Computed values

| Compound | Space group | Theory | Average volume per atom [Å^3/atom] |
|---|---|---|---|
| ε-FeSi | P213 | r²SCAN | 10.7 |
| MgSc2SnO6 | R3 | rigid-ion Morse (force field) | 11.6 |